crystal & case & functional & remark & result \\
\hline
wurtzite AlN with Mg on 8.33% of the cation sites and Ti on 8.33% of the cation sites & (0001) film at -1% biaxial strain, one quasi-random Al40Mg4Ti4N48 cell, single domain & r2SCAN+rVV10 & not checked against measurements & piezoelectric constant e$_{33}$ 1.60 C/m2; piezoelectric constant e$_{31}$ -0.66 C/m2; piezoelectric constant e$_{15}$ -0.34 C/m2; clamped-film piezoelectric coefficient e$_{31}$,f -1.21 C/m2 \\
Dy-doped wurtzite AlN with Dy on 8.33% of cation sites & single-domain, fully relaxed Al$_{44}$Dy$_{4}$N$_{48}$ supercell, one special quasi-random structure & r2SCAN+rVV10 & not checked against measurements & piezoelectric constant e$_{33}$ 1.66 C/m2; piezoelectric constant e$_{31}$ -0.65 C/m2; piezoelectric constant e$_{15}$ -0.34 C/m2; clamped-film piezoelectric coefficient e$_{31}$,f -1.22 C/m2 \\
polar orthorhombic (Pca21) Hf0.5Zr0.5O2 with Y on 6.25% of the cation sites and Ta on 6.25% of the cation sites & (001) film at 0% biaxial strain, one quasi-random Hf14Zr14Y2Ta2O64 cell, single domain, axis 1 the long one and 3 along the polarization as counted from fluorite & r2SCAN & not checked against measurements & piezoelectric constant e$_{33}$ -1.41 C/m2; piezoelectric constant e$_{31}$ -2.00 C/m2; piezoelectric constant e$_{32}$ -1.65 C/m2; piezoelectric constant e$_{15}$ -0.31 C/m2; piezoelectric constant e$_{24}$ 0.70 C/m2 \\
polar orthorhombic (Pca21) Hf$_{0.5}$Zr$_{0.5}$O$_{2}$ with Ta on 6.25% of the cation sites and N on 3.12% of the anion sites & 0 GPa, Hf$_{15}$Zr$_{15}$Ta$_{2}$O$_{62}$N$_{2}$ quasirandom supercell, single configuration, single domain, 1-axis on the long axis, 3-axis on the polarization vector as defined from cubic fluorite & r2SCAN+rVV10 & not checked against measurements & piezoelectric constant e$_{33}$ -1.42 C/m2; piezoelectric constant e$_{31}$ -1.77 C/m2; piezoelectric constant e$_{32}$ -1.67 C/m2; piezoelectric constant e$_{15}$ -0.31 C/m2; piezoelectric constant e$_{24}$ 0.70 C/m2 \\
La-doped wurtzite Al$_{0.67}$Sc$_{0.33}$N with La on 8.33% of cation sites & (0001) film, equibiaxial strain 0%, one SQS realization (Al$_{28}$Sc$_{16}$La$_{4}$N$_{48}$), single polarization domain & PBEsol & not checked against measurements & piezoelectric constant e$_{33}$ 2.55 C/m2; piezoelectric constant e$_{31}$ -0.65 C/m2; piezoelectric constant e$_{15}$ -0.44 C/m2; clamped-film piezoelectric coefficient e$_{31}$,f -2.23 C/m2 \\
Lu-doped wurtzite GaN with Lu on 33.3% of cation sites & single-domain, fully relaxed Ga$_{32}$Lu$_{16}$N$_{48}$ supercell, one special quasi-random structure & PBEsol & not checked against measurements & piezoelectric constant e$_{33}$ 1.71 C/m2; piezoelectric constant e$_{31}$ -0.55 C/m2; piezoelectric constant e$_{15}$ -0.28 C/m2; clamped-film piezoelectric coefficient e$_{31}$,f -1.49 C/m2 \\
polar Pca2₁ HfO$_{2}$ containing Al on 12.5% of cation sites together with compensating O-site vacancies on 3.12% of O sites & Hf$_{28}$Al$_{4}$O$_{62}$ SQS (one configuration), (001) film, in-plane strain 0% biaxial, single domain, long axis labelled 1, polarization axis labelled 3 with its sense taken from the fluorite parent & PBEsol & not checked against measurements; a more distorted form of the stress-free polar phase is lower & piezoelectric constant e$_{33}$ -2.34 C/m2; piezoelectric constant e$_{31}$ -2.28 C/m2; piezoelectric constant e$_{32}$ -1.72 C/m2; piezoelectric constant e$_{15}$ -0.22 C/m2; piezoelectric constant e$_{24}$ 0.48 C/m2 \\
polar Pca2₁ HfO$_{2}$ containing Ba on 6.25% of cation sites together with compensating O-site vacancies on 3.12% of O sites & Hf$_{30}$Ba$_{2}$O$_{62}$ SQS (one configuration), (001) film, in-plane strain 0% biaxial, single domain, long axis labelled 1, polarization axis labelled 3 with its sense taken from the fluorite parent & PBEsol & not checked against measurements & piezoelectric constant e$_{33}$ -1.43 C/m2; piezoelectric constant e$_{31}$ -1.56 C/m2; piezoelectric constant e$_{32}$ -1.76 C/m2; piezoelectric constant e$_{15}$ -0.33 C/m2; piezoelectric constant e$_{24}$ 0.46 C/m2 \\